NaP$_{3}$O$_{8}$ (C2/m, monoclinic), -2% uniaxial strain parallel to [001]; DFT (PBEsol); calculated energy band gap 4.51 eV
Ag2WBr6 (R-3), +1.5% biaxial strain in the (0001) plane, other dimensions held; r²SCAN-L; calculated energy band gap 0.00 eV
Zn$_{3}$Cd$_{2}$Se$_{3}$Te$_{2}$ (R3m, rhombohedral), at a pressure of 2 GPa; GW (G0W0@r²SCAN); calculated energy band gap 1.05 eV
Rh$_{2}$NiAl$_{4}$ intermetallic (R$\bar{3}$m, rhombohedral), (0001) biaxial strain, ε = -1.5%; DFT (PBEsol); calculated energy band gap 0.00 eV